Formula & Case & Method & Remark & Result \\
\hline
a regular Si-Si bond with added F near the interface of SiO2 on relaxed Si0.5Ge0.5(001) & 0.7 Å into the Si0.5Ge0.5 from interface 2 & HISS & one site in one model; a metastable level in HSE06; the same calculation in HSE06 missed its lab check & transition level above valence band of Si0.5Ge0.5 (+1/0) 0.70 eV \\
a Si vacancy near the interface of pseudomorphic Si0.5Ge0.5 on Si(001) & 7.5 Å into the Si from interface 1, at a site bonded to 4 Si & DFT (r2SCAN) & one site in one model; one charge is only metastable; the same calculation in HSE06 missed its lab check & transition level above valence band of Si0.5Ge0.5 (+2/+1) -0.45 eV; transition level above valence band of Si0.5Ge0.5 (+1/0) -0.39 eV \\